First-principles data

When Cr₂HgN (Pmmn, orthorhombic) is calculated with OFR2, the total magnetic moment per atom is 0.59 μB/atom.
When NaRhF6 (R-3) is calculated with HSE06, the total magnetic moment per atom is 0.25 μB/atom.
When ScFeCr₂O₆ (R3, rhombohedral) is calculated with r2SCAN (remark: not the ground state), the total magnetic moment per atom is 1.10 μB/atom.
We ran HISS on Ir₂Co₃PtAl₂ (Pmmm, orthorhombic) (-0.5% biaxial strain in the (001) plane) and found that its total magnetic moment per atom is 0.89 μB/atom.
When Ba₃ScCo₂O₉ (P3̄m1, trigonal) is calculated with PBEsol, the total magnetic moment per atom is 0.21 μB/atom.
We ran rMS-RPBEl on FePt₂Ni (P4/mmm, tetragonal) (-1.5% biaxial strain in the (001) plane) and found that its total magnetic moment per atom is 1.25 μB/atom.
When grattarolaite (Fe₃PO₇) is calculated with PBEsol (remark: not the ground state), the total magnetic moment per atom is 1.36 μB/atom.
When UNTe (P4/nmm) is calculated with HSE06+D3(BJ), the total magnetic moment per atom is 0.33 μB/atom.
We ran optB86b-vdW+SOC on PuGe₂ (C2/c, monoclinic) (+2.25% uniaxial strain along [001]) and found that its total magnetic moment per atom is 0.00 μB/atom.
We ran rVV10 on Fe₂PtNiN (P4/mmm, tetragonal) (at 10 GPa) and found that its total magnetic moment per atom is 1.20 μB/atom.
When PdCo3 (P63/mmc) (spins parallel) is calculated with PBEsol+SOC, the total magnetic moment per atom is 1.40 μB/atom.
When CsLiIrCl6 (P312) is calculated with MVS, the total magnetic moment per atom is 0.11 μB/atom.
When LiZrCoSi (P4̄3m, cubic) is calculated with HSE03, the total magnetic moment per atom is 0.25 μB/atom.
When Hf₂VSe₄Te₂ (C2/m, monoclinic) (at 1.5 GPa) is calculated with HSE06+D3(BJ), the total magnetic moment per atom is 0.19 μB/atom.
We ran r2SCAN on V₂Al₅Fe (Cmmm, orthorhombic) (at 5 GPa) and found that its total magnetic moment per atom is 0.63 μB/atom.
When Co₂PdPtNi₅ (P1̄, triclinic) (P-1 order with 100% unlike pairs) is calculated with HSEsol, the total magnetic moment per atom is 1.01 μB/atom.
We ran HSE06 on Mn₄CuAgGa₂ (Pm, monoclinic) (on the lattice of V4CuAgGa2) and found that its total magnetic moment per atom is 1.98 μB/atom.
When Hf₄Mn (Ibam, orthorhombic) is calculated with r2SCAN, the total magnetic moment per atom is 0.24 μB/atom.
When LaEuAg₂Cu₂Ge₄ (C222, orthorhombic) is calculated with HSE06, the total magnetic moment per atom is 0.70 μB/atom.
When antiperovskite Co₃CuN is calculated with PBEsol, the total magnetic moment per atom is 0.77 μB/atom.
We ran r2SCAN on Ba₃FeTa₂O₉ (P3̄m1, trigonal) (-3% biaxial strain in the (0001) plane) and found that its total magnetic moment per atom is 0.27 μB/atom.
We ran LDA on C₁₆H₂₄F₄CuN₂ (C2, monoclinic) and found that its total magnetic moment per atom is 0.02 μB/atom.
We ran PBE on La2NiGa10 (I4/mmm) and found that its total magnetic moment per atom is 0.00 μB/atom.
We ran AM05 on Cs₄MoS₄ (P4̄3m, cubic) (on the lattice of Rb4MoS4) and found that its total magnetic moment per atom is 0.22 μB/atom.